Calculated properties

[DFT-PBEsol] β-Si3N4(0001) surface terminated with 6.0 NH2 and 6.0 NH per nm², band of the symmetric N-H stretch of weakly hydrogen-bonded NH2 bonded to Hf and Si (2 modes per cell) at the reacting site after the step N-H* + N-Hf(NH2)3* → (N)2Hf(NH2)2* + NH3 (earlier: HfCl4 binds at N-H and loses Cl as HCl, then NH3 replaces the grafted group's Cl with NH2, releasing HCl (three times)), 1.5 nm² surface cell (remark: not checked against measurements; the product may have lower forms; rough, from few k-points): in-plane infrared intensity I_x + I_y per cell = 320 km/mol
[DFT-HSE06] a Ge vacancy near the interface of SiO2 on Si0.75Ge0.25(001) strained to Si, 2.1 Å into the Si0.75Ge0.25 from interface 1, at a site bonded to 1 Ge + 3 Si (remark: one site in one model; the defect moves or rebonds away from this site; its rebonding leaves an atom further out short of a bond; this method missed its lab check): isotropic part of the 29Si hyperfine tensor at the atom with the largest spin, charge state -1 = -506.7 MHz